Mn5Ni6Al [Immm] / MACE-MPA-0 (machine-learned potential) / formation energy: -0.18 eV/atom